| Compound | Symmetry | System | Theory | Remark | Result | observed |
|---|---|---|---|---|---|---|
| NaLiScMnSe<sub>4</sub> | P2/m | - | GGA-PBEsol | - | formation energy from the elements -1.1 eV atom⁻¹ | - |
| FeIr<sub>2</sub>Rh | I-4m2 | under 2 GPa | LDA (VWN) | - | computed band gap 0.0 eV | - |
| Ta5Pt | C2/m | +1.5% biaxial strain in the (100) plane | SevenNet-0 (machine-learned potential) | without LO-TO splitting | highest optical phonon frequency at Γ 131 cm^-1 | - |
| CsScMnCl<sub>6</sub> | P312 | - | LDA | - | largest single-site spin moment (m<sub>max</sub>) 4.295 Bohr magnetons | - |
| InAl<sub>4</sub>N<sub>2</sub>P<sub>3</sub> | R3m | biaxial ε<sub>∥</sub> = +3%, (10-10) plane | vdW-DF3-opt2 | - | strain energy E<sub>s</sub> 17.48 meV atom⁻¹; avg. in-plane stress (+ = tension) 5.330 GPa | - |
| Fe<sub>3</sub>CoB<sub>2</sub> | Fmm2 | - | r²SCAN | - | D(E) averaged from about 0.2 eV below to about 0.2 eV above E<sub>F</sub> 0.519 states/eV per atom; spin polarization near E<sub>F</sub> -60.23 %; largest single-site spin moment (m<sub>max</sub>) 2.613 Bohr magnetons | - |
| MgCdO<sub>2</sub> | R3m | - | r²SCAN+D3(BJ) | doubtful | ε<sub>s</sub> 8 | - |
| B19 TiAu martensite | - | -3% biaxial strain in (100), no Poisson relaxation | LDA | doubtful | strain energy E<sub>s</sub> 41.09 meV atom⁻¹; avg. in-plane stress (+ = tension) -14.47 GPa | - |
| CoAsO<sub>4</sub> | C2/m | - | r²SCAN | - | computed band gap 1.9 eV | - |
| LiHg<sub>2</sub>TlSeS<sub>3</sub> | Cm | - | r²SCAN | - | harmonic average of the effective mass of holes over crystal directions 0.259 m₀; max. Γ phonon freq. (computed cell) 364.1 cm^-1; enthalpy of mixing ΔH<sub>mix</sub> from the I-42m end members LiHg<sub>2</sub>TlS<sub>4</sub> and LiHg<sub>2</sub>TlSe<sub>4</sub> 1.582 meV atom⁻¹ | - |
| InAlPAs | Pmc21 | - | optB88-vdW | - | mean atomic volume 25 Å³ per atom | - |
| Nb<sub>3</sub>Pd | Cmmm | - | BEEF-vdW | doubtful | D(E) averaged from about 0.2 eV below to about 0.2 eV above E<sub>F</sub> 0.896 states/eV per atom | - |
| Ti<sub>6</sub>PdPt | Pm-3 | biaxial ε<sub>∥</sub> = +0.75%, (110) plane | HSE06 | - | mean atomic volume 16 Å³ per atom | - |
| B2 FeSi | - | - | PBEsol+DMFT | - | largest paramagnetic-state d-shell local moment at long times 0.101 Bohr magnetons; maximum instantaneous local moment of a d shell 1.553 Bohr magnetons; quasiparticle mass enhancement 1.303 | - |
| CuAl<sub>2</sub>Se<sub>3</sub>Br | Cm | - | SevenNet-0 (machine-learned potential) | - | bulk modulus K 34 GPa | - |
| CsKH<sub>2</sub>S<sub>2</sub> | Pm | - | GGA-PBEsol | - | mean atomic volume 26 Å³ per atom | - |
| In<sub>2</sub>SiO<sub>5</sub> | Cmcm | - | PET-OMAD-S (machine-learned potential) | without LO-TO splitting | highest optical phonon frequency at Γ 868 cm^-1 | - |
| LiBO2 | I-42d | - | GGA-PBEsol | - | formation energy from the elements -2.5 eV atom⁻¹ | LiBO2 (P21/c): formation enthalpy = -1017.9 kJ/mol |
| Cs3KRb2Au3I3 | Cm | - | r²SCAN+D3(BJ) | without LO-TO splitting | highest optical phonon frequency at Γ 103 cm^-1 | - |
| Mg<sub>4</sub>Zn<sub>2</sub>S<sub>4</sub>TeSe | Cm | +3% shear deformation between [001] and [010] | GGA-PBEsol | - | strain energy E<sub>s</sub> 1.041 meV atom⁻¹; stress in shear 0.475 GPa | - |
| HfRuRh<sub>2</sub>B | P4/mmm | - | r²SCAN | - | formation energy from the elements -0.7 eV atom⁻¹ | - |
| ZrPtGa | P6<sub>3</sub>/mmc | - | BEEF-vdW | without LO-TO splitting | highest optical phonon frequency at Γ 250 cm^-1 | - |
| Ba<sub>2</sub>SeTe | R3m | - | r²SCAN | - | computed lowest direct bandgap 2.566 eV | - |
| W<sub>3</sub>CuAl<sub>2</sub> | P2/m | cell parameters taken from Ti<sub>3</sub>CuAl<sub>2</sub> | r²SCAN | - | D(E) averaged from about 0.2 eV below to about 0.2 eV above E<sub>F</sub> 0.578 states/eV per atom; Drude plasma energy ħω_p averaged over directions 5.210 eV; ρ<sub>0λ</sub> averaged over transport directions 10.48 10⁻¹⁶ Ω m² | - |
| K<sub>2</sub>ZrH<sub>6</sub> | P-62m | - | HSE06 | - | computed band gap 4.7 eV | - |
| Al<sub>2</sub>O<sub>3</sub> | R3m | biaxial ε<sub>∥</sub> = +1.2%, (10-10) plane | HSE06 | - | computed lowest direct bandgap 5.965 eV; strain energy E<sub>s</sub> 2.953 meV atom⁻¹; avg. in-plane stress (+ = tension) 4.333 GPa | unstrained Al2O3 (corundum, R-3c): band gap = 9.1 eV (300 K, normal-incidence specular reflectance) |
| Hf<sub>2</sub>PdTe<sub>3</sub>Se<sub>3</sub> | R3 | - | PBEsol+DMFT | - | largest paramagnetic-state d-shell local moment at long times 0.008 Bohr magnetons; maximum instantaneous local moment of a d shell 0.875 Bohr magnetons | - |
| AlPSnS | P3m1 | - | RPA@r²SCAN | - | formation energy from the elements -0.6 eV atom⁻¹ | - |
| SrCaPbSnO6 | Pc | - | r²SCANh | - | mean atomic volume 13 Å³ per atom | - |
| Ru2CO | R3m | - | r²SCAN | - | density 9.003 g/cc; average nearest-neighbour interatomic distance 2.082 Å; unit-cell edge length a 3.136 Å; c 14.95 Å; mean Ru-site bond distance (CN = 6) 2.216 Å | - |
| LiHfIrSn | F-43m | - | LDA | - | computed lowest direct bandgap 2.204 eV | - |
| NaScRuH<sub>6</sub> | F-43m | - | TM | - | computed band gap 2.7 eV | - |